Simulation summary

Q: What does PBEsol give for NiCuIn₂ [C2/m, no. 12]?
A: The mean distance from the Cu site to its 10 nearest neighbours is 2.642 Å.

Task: estimate the PBEsol result for Pd2Au3Cu2Si3 [P2/m].
Answer: mean distance from the Cu site to its 10 nearest neighbours 2.645 Å

Q: What does PBEsol give for NaCuH₂O₂ [Pm, no. 6]?
A: The mean distance from the Cu site to its 10 nearest neighbours is 2.438 Å.